Formula & Space group & Case & Theory & Result \\
\hline
Al4P3As & P-4m2 & +1% biaxial strain in the (001) plane & GFN1-xTB (tight binding) & V/N 22 Å³ per atom \\
Ti3GaC & Pm-3m & - & PET-OMat-S (machine-learned potential) & bulk modulus B$_0$ 149 GPa \\